Computed values

| Crystal | Symmetry | Theory | Remark | Hole mass (harmonic mean over directions) [m_e] |
|---|---|---|---|---|
| Rb5Cs3O4 | Cm | DFT-PBEsol | doubtful | 2.996 |